compound & case & method & remark & ΔE$_{rxn}$ per molecule (vs uncoated surface + gas, negative if favourable) [eV] \\
\hline
bare Cu(111) surface & ordered monolayer of the sulfonic acid C4H10O3S (R-SO3H → RSO3* + ½ H2, R = butyl), 5.21 molecules per nm², 2 per cell & optB88-vdW on rev-vdW-DF2 geometries & not checked against measurements & -1.44 \\